DFT results

| compound | symmetry | case | functional | result |
|---|---|---|---|---|
| GaS | - | 2D sheet | HSE06@PBE | EA 3.47 eV |
| Ti₃Co₃Ge₂Si | P6̄2m, No. 189 | -1.5% isotropic strain within the (0001) plane | GGA-PBEsol | a-axis length 5.987 angstrom; c-axis length 3.714 angstrom; calculated density 7.111 g/cm3; mean nearest-neighbour distance 2.414 angstrom; distance from titanium to the closest atom in its first coordination shell 2.571 angstrom; maximum first-shell bond length around titanium 3.079 angstrom |